DFT-HSE06 run on orthorhombic BNaO5U (space group Pbcm, no. 57), (100)-oriented surface, outermost layer Na, subsurface O, from the bulk band edges finished: CBM depth below vacuum = 3.17 eV
r²SCAN+rVV10 run on orthorhombic BiCa4NTe (space group Cmcm, no. 63), (010)-oriented surface, outermost layer 2 Ca, subsurface BiTe, from the bulk band edges finished: CBM depth below vacuum = 2.78 eV
DFT-HSE06 run on LaCrO3 (space group R-3c), (10-11) surface, ending in half a plane of LaO over O, from the bulk band edges finished: CBM depth below vacuum = 0.53 eV
DFT-r2SCAN run on hexagonal cerium beryllium chromium sulfide Ce3BeCrS7 (space group P63, no. 173), (10-10)-oriented surface, outermost layer a half layer of Cr, subsurface S, S and CeS, from the bulk band edges finished: CBM depth below vacuum = 3.86 eV
r²SCAN+rVV10 run on Ba2ErCl7 (space group P21/c), (001) surface, ending in Cl over Ba, Cl and Cl, from the bulk band edges (remark: 4f levels left out) finished: CBM depth below vacuum = 1.56 eV
DFT-HSE06 run on rhombohedral magnesium rhodium tin oxide MgRh2SnO6 (space group R3, no. 146), (0001)-oriented surface, outermost layer Rh, subsurface 3 O and Mg, from the bulk band edges finished: CBM depth below vacuum = 3.99 eV
DFT-r2SCAN run on BaZnAsF (space group P4/nmm), (101) surface, ending in Ba over ZnF, from the bulk band edges finished: CBM depth below vacuum = 1.85 eV
DFT-r2SCAN run on hexagonal K2GeF6 (potassium hexafluorogermanate) (space group P63mc, no. 186), (11-20)-oriented surface, outermost layer 2 F, subsurface K2GeF2, from the bulk band edges finished: CBM depth below vacuum = 1.98 eV